DFT results

At the DFT-r2SCAN level, Sc2GaAlO6 [P21/c] shows a shear modulus of 111 GPa and a Young's modulus of 285 GPa.
At the DFT-r2SCAN level, Ba3Sc10Ru8 [P4/mmm] shows a shear modulus of 18 GPa and a Young's modulus of 46 GPa.
At the DFT-r2SCAN level, Th6PtCd2 [P-62m] shows a shear modulus of 30 GPa and a Young's modulus of 79 GPa.
At the r²SCAN+U level, Co2O3 [Pbcn] shows a shear modulus of 182 GPa and a Young's modulus of 448 GPa.
At the r²SCAN+rVV10 level, CaSO4 [P6222] shows a shear modulus of 39 GPa and a Young's modulus of 98 GPa. As measured, CaSO4 (anhydrite, Cmcm) has a shear modulus of 29.1 GPa and a Young's modulus of 79 GPa.
At the DFT-r2SCAN level, Ni4Al3Ge [Im-3m] shows a shear modulus of 68 GPa and a Young's modulus of 181 GPa.
At the DFT-r2SCAN level, NaGa3O5 [C2/m] shows a shear modulus of 77 GPa and a Young's modulus of 198 GPa.
According to r²SCAN+rVV10, Cs2Cd6Te7 [P42nm] has a shear modulus of 6 GPa and a Young's modulus of 17 GPa.
At the r²SCAN+U+rVV10 level, Ni6Ta2Mo2O17 [R32] shows a shear modulus of 48 GPa and a Young's modulus of 122 GPa.
At the DFT-r2SCAN level, transjordanite (Ni2P) shows a shear modulus of 43 GPa and a Young's modulus of 120 GPa.
According to r²SCAN+U, Tl2WO4 [P-1] has a shear modulus of 16 GPa and a Young's modulus of 40 GPa.
According to DFT-r2SCAN, MnPd2Cd [P2/m] has a shear modulus of 51 GPa and a Young's modulus of 135 GPa.
According to r²SCAN+rVV10, Ag6BiO8 [Fm-3m] has a shear modulus of 22 GPa and a Young's modulus of 62 GPa.
At the r²SCAN+rVV10 level, KTi8Nb4TlPb2Sn3 [C2/m] shows a shear modulus of 28 GPa and a Young's modulus of 73 GPa.
According to DFT-r2SCAN, Ag2ZnGeS4 [Pc] has a shear modulus of 20 GPa and a Young's modulus of 54 GPa.
At the r²SCAN+rVV10 level, CsSc12Te15 [P-62m] shows a shear modulus of 15 GPa and a Young's modulus of 38 GPa.
At the r²SCAN+U level, CuNbO3 [P-1] shows a shear modulus of 38 GPa and a Young's modulus of 104 GPa.
At the DFT-r2SCAN level, Ti3O [P6222] shows a shear modulus of 95 GPa and a Young's modulus of 239 GPa.
According to r²SCAN+rVV10, Cs3AsS4 [Pnma] has a shear modulus of 7 GPa and a Young's modulus of 18 GPa.
At the DFT-r2SCAN level, Al2TeO6 [Pnma] shows a shear modulus of 133 GPa and a Young's modulus of 327 GPa.
At the DFT-r2SCAN level, Cu4WO5 [I4] shows a shear modulus of 40 GPa and a Young's modulus of 111 GPa.
At the DFT-r2SCAN level, CsLaZnTe3 [Cmcm] shows a shear modulus of 8 GPa and a Young's modulus of 20 GPa.
According to r²SCAN+rVV10, LiGdHg10Se4S8 [P1] has a shear modulus of 11 GPa and a Young's modulus of 31 GPa.
At the DFT-r2SCAN level, TaCoGe [F-43m] shows a shear modulus of 115 GPa and a Young's modulus of 291 GPa.
According to r²SCAN+rVV10, Ra2Ba2O(O2)3 [Cmmm] has a shear modulus of 37 GPa and a Young's modulus of 95 GPa.
According to r²SCAN+U, HgMnTeO6 [P312] has a shear modulus of 37 GPa and a Young's modulus of 100 GPa.
At the DFT-r2SCAN level, FePt2 [I4/mmm] shows a shear modulus of 85 GPa and a Young's modulus of 228 GPa.
According to DFT-r2SCAN, Gd16ScAl15O47 [P1] has a shear modulus of 117 GPa and a Young's modulus of 292 GPa.
According to DFT-r2SCAN, WRu3 [P-6m2] has a shear modulus of 145 GPa and a Young's modulus of 379 GPa.
At the r²SCAN+rVV10 level, TlCu3S2 [C2/m] shows a shear modulus of 20 GPa and a Young's modulus of 54 GPa.
At the r²SCAN+U+rVV10 level, BiFeO3 [R-3] shows a shear modulus of 33 GPa and a Young's modulus of 82 GPa.
According to DFT-r2SCAN, Ba3Sr4Ge13 [P3] has a shear modulus of 30 GPa and a Young's modulus of 74 GPa.